Simulation summary

When CoCu5Pd3 [Imm2] is calculated with MACE-MPA-0 (machine-learned potential), the energy of formation is -0.03 eV/atom.

When BaCu₂Si [Pmmn, No. 59] is calculated with PBEsol, the energy of formation is -0.28 eV/atom.

When Cs₂La₂SSe₃ [P3m1, No. 156] is calculated with PBEsol+D3 (remark: doubtful: it includes the strain energy of another functional's geometry), the energy of formation is -1.96 eV/atom.

We ran rev-vdW-DF2 on ordered Mg₀.₈Zn₀.₂Rh [P4/mmm, No. 123] (remark: doubtful: it includes the strain energy of another functional's geometry) and found that its energy of formation is -0.33 eV/atom.